Cu₃AgO₄ in Cmmm, no. 65 by r2SCAN => volume per atom 11.6 Å^3/atom
Li₆PO₅I in F4̄3m, no. 216, +2% (001) biaxial strain by PBEsol => volume per atom 11.7 Å^3/atom